When H at an interstitial site in Mg₂B in P3̄m1 is calculated with r²SCAN, the change in total magnetic moment of the cell on adding one H atom is 0.00 μ_B.

When H at an interstitial site in tetragonal Fe₃B in I4̄ is calculated with r²SCAN, the change in total magnetic moment of the cell on adding one H atom is 0.19 μ_B and the decrease in total magnetic moment on adding one H atom is -0.19 μ_B.

When H at an interstitial site in TiMo₂B₄ in Immm is calculated with r²SCAN, the change in total magnetic moment of the cell on adding one H atom is 0.00 μ_B.

We ran r²SCAN on H at an interstitial site in Nb₃Ru in Fm3̄m and found that its change in total magnetic moment of the cell on adding one H atom is 0.00 μ_B.

When H at an interstitial site in Fe₂Co₇Al₆ in R3̄m is calculated with r²SCAN, the change in total magnetic moment of the cell on adding one H atom is -0.06 μ_B and the decrease in total magnetic moment on adding one H atom is 0.06 μ_B.

When H at an interstitial site in Nb₂Re in P3̄m1 is calculated with r²SCAN, the change in total magnetic moment of the cell on adding one H atom is 0.00 μ_B.

When H at an interstitial site in Pt₃In₄Sn in R3̄m is calculated with r²SCAN+rVV10, the change in total magnetic moment of the cell on adding one H atom is 0.00 μ_B.

When H at an interstitial site in MgZr₂TiN₄ in R3̄m is calculated with MS2, the change in total magnetic moment of the cell on adding one H atom is 0.00 μ_B.

We ran r²SCAN on interstitial H in Er6Mg23 in Fm-3m (remark: 4f moments left out) and found that its change in total magnetic moment of the cell on adding one H atom is 0.00 μ_B.

When H at an interstitial site in IrPtCu₂Be₄ in I4/mmm is calculated with r²SCAN, the change in total magnetic moment of the cell on adding one H atom is 0.00 μ_B.

When H at an interstitial site in ScW₂B₄ in Immm is calculated with r²SCAN, the change in total magnetic moment of the cell on adding one H atom is 0.00 μ_B.

We ran revTPSS on H at an interstitial site in NiB in Cmcm and found that its change in total magnetic moment of the cell on adding one H atom is 0.00 μ_B.

When interstitial H in Nb2MoSb in P42/mmc is calculated with r²SCAN, the change in total magnetic moment of the cell on adding one H atom is 0.00 μ_B.